Computed values

Formula, Symmetry, System, Functional, Electron work function [eV]
monoclinic PtIrGe2, P2_1/m, "(0 1 0)-oriented surface, 7.4-Å-thick slab", r2SCAN+SOC, 4.82
trigonal Al4GaFe7, P-3m1, "(10-10)-oriented surface, 3.5-Å-thick slab", LDA, 4.15
NiAs-type AlP, P6_3/mmc, "(10-10)-oriented surface, 12.4-Å-thick slab", MGGAC, 6.13
V4N3, -, "(100) slab, thickness of about 8 Å, with substitution of the outermost V by Nb", optB88-vdW, 4.18